Calculated properties

| compound | system | method | remark | net areal density of Ru atoms added per cycle at 100 °C [atoms/nm²] | net areal density of Ru atoms added per cycle at 200 °C [atoms/nm²] |
|---|---|---|---|---|---|
| thermal atomic layer deposition of ruthenium from (p-cymene)(1,3-cyclohexadiene)ruthenium and O2 on the Ru(10-15) surface | doses: 10 Pa for 2 s then 100 Pa for 10 s, with 5 s purges, chd: 1,3-cyclohexadiene, cymene: p-cymene | a mean-field microkinetic model on optB88-vdW//rev-vdW-DF2 (worse than guessing on published processes) | this model missed its lab check; every site acts as a step edge in the model; the precursor already loosens a ligand as it lands; the model has no sink for the precursor's carbon, so any that stays limits growth; saturation is unsure, as dense layers rebuild the surface; no growth of Ru, with solid RuO2 favoured; that may be false, as this functional puts deposition too far uphill | 0.00 | 0.00 |